DFT results

Calculations on an Y(Ge) center in alpha-quartz germanium dioxide (charge +2, spin 3/2, about C1 symmetry, nucleus: Ge with 4 O at 1.74 to 1.79 Å, 1.79 Å from the atom with the most spin) with DFT-HSE06 (remark: a lower, rearranged state exists; a state with opposed spins is lower; the ground state is unsure; the sign means little, as η is near 1) yield a quadrupole coupling eQVzz/h of ⁷³Ge of 11.2 MHz and a field-gradient asymmetry η of 0.90.